First-principles data

amorphous SiO2 with 4.1 Si-CH3 per nm², surface O atom (bonded to 2 Si, and to Hf of the adsorbate; 2.4 Å below the adsorbate-free surface's top heavy atom) beside intact adsorbed Hf(OMe)4, coverage 0.69 per nm² | r²SCAN+rVV10 (remark: one small patch, and a learned potential made the glass) | smallest bonded O–Si distance 1.65 Å | O-Si bond length (max) 1.82 Å | bond length between surface O and adsorbate Hf 2.20 Å